Calculated properties

crystal & symmetry & case & method & remark & result \\
\hline
amorphous InGa$_{3}$Zn$_{2}$O$_{8}$ with an amorphous HfO$_{2}$ overlayer & - & In atom (bonded to 7 O at 2.14 to 2.50 Å; 3.0 Å from the defect's centre; 1.7 Å into the amorphous InGa3Zn2O8 from the interface) at a Ga vacancy with added 3 H (charge 0; 2.5 Å into the amorphous InGa3Zn2O8 from the interface) in a stack & r2SCAN ΔSCF on HSE06 geometries & atoms' shifts narrowly missed their lab check; one small model of the interface & In 3d chemical shift relative to the same atom in the absence of the defect 0.09 eV \\
baddeleyite (zirconia) & - & rhodium-on-zirconium substitution, charge 0, spin 1/2, about C1 symmetry, nucleus: O with 1 Rh at 2.07 Å and 3 Zr at 2.17 to 2.29 Å, 2.07 Å from the atom with the most spin & HSE06 & - & ¹⁷O isotropic hyperfine coupling constant 0.22 MHz; uniaxial hyperfine constant b of the oxygen-17 nucleus (A∥ = a + 2b) -3.05 MHz; ¹⁷O nuclear quadrupole coupling e²Qq/h -4.39 MHz; nuclear quadrupole coupling asymmetry η 0.26; Voronoi spin population of the atom 0.011 electrons; PAW-sphere p spin population of the atom 0.006 electrons \\
β-Si3N4 & P63/m & Nb on Si's site, charge -1, spin 1, about Cs symmetry, nucleus: N with 2 Si at 1.66 to 1.67 Å and 1 Nb at 2.02 Å, 2.02 Å from the atom with the most spin, mean of 2 alike & HSE06 & - & principal component of A(¹⁴N) with the smallest absolute value 0.40 MHz; ¹⁴N A-tensor eigenvalue of intermediate magnitude -3.08 MHz; A(¹⁴N) principal value (largest in magnitude) -3.50 MHz; core contribution to A$_{iso}$(¹⁴N) -0.80 MHz \\
amorphous 2:1:1 indium-gallium-zinc oxide & - & O atom (neighbours Ga at 1.85 Å (which has 4 O), Zn at 1.91 Å (4 O), In at 2.23 Å (5 O), In at 2.24 Å (6 O); 3.13 Å from the defect) at an O vacancy (charge +2; the missing O was bonded to 1 In and 2 Ga; nearest metals Ga at 1.7 Å, Ga at 2.2 Å, In at 2.3 Å, Zn at 3.1 Å and In at 3.3 Å) & LAK with a full core hole on r2SCAN geometries & such values missed their lab check; a learned potential made the glass; includes a lasting rearrangement of the glass & defect-induced shift of the same atom's O K-edge onset 0.40 eV; O K-edge NEXAFS centroid shift referenced to the same atom without the defect 0.04 eV \\
clean La$_{2}$O$_{3}$(0001) (hexagonal polymorph) & - & etch step CHF3(g) → CHF2 (on 1 La and 1 O) + F (on 3 La), with the surface's La-O formed (CHF3 breaking its C-F bond), simulation cell of 1.20 nm² & RPBE//r2SCAN+rVV10 & not checked against measurements; a lower path may exist & activation energy from the adsorbed state 2.34 eV; transition-state energy relative to the separated reactants 2.44 eV; back-reaction barrier 3.52 eV; E$_{a}$,overall (largest value of later-state energy minus earlier-state energy) 2.44 eV \\
InSb (F-43m) with P on 3.12% of the Sb sites (4.5×10²⁰ cm⁻³) & - & periodic array of neutral dopants, at the undoped r2SCAN+rVV10 lattice, no spin-orbit coupling & TASK on r2SCAN geometries & not checked against measurements & CB group velocity divided by that of the pristine host, corrected for supercell folding and taken at the level one electron per impurity atom would reach 0.98; spectral weight of the unfolded conduction band at the hypothetical E$_{F}$ for n = N$_{dopant}$ 98 %; P-projected weight of the conduction band at the E$_{F}$ expected for one electron per dopant 3.0 %; contribution of the replaced host atom to the conduction band before doping, at the Fermi level for one electron per dopant 1.6 % \\
adatom of Ni on the S face of free-standing Janus 2H-WSSe monolayer & - & - & HSE06 & such sites, shapes and spins missed their lab check & net spin polarization N_↑ − N_↓ in the +1 charge state 1 Bohr magnetons; minimum Ni–S distance for defect charge +1 2.26 Å; perpendicular height of the Ni atom above the sheet's outermost atomic plane for q = +1 1.21 Å; Bader charge of the Ni atom in charge state +1 0.63 e; net spin polarization N_↑ − N_↓ in the 0 charge state 0.0 Bohr magnetons; minimum Ni–S distance for defect charge 0 2.13 Å \\
amorphous 2:3:1 indium-gallium-zinc oxide & - & H atom (neighbours Ga at 1.70 Å (which has 4 O), Zn at 1.77 Å (3 O); nearest O at 2.57 and 2.57 Å) at interstitial H (charge -1; as H on metal; nearest metals Ga at 1.7 Å, Zn at 1.8 Å, Ga at 2.7 Å, Ga at 3.1 Å and In at 3.2 Å) & LAK on r2SCAN geometries & such values missed their lab check, which had only other elements; a learned potential made the glass; usually not the lowest form at this charge & C_Q (e²qQ/h) of ²H 0.067 MHz; asymmetry parameter of the nuclear quadrupole interaction 0.14 \\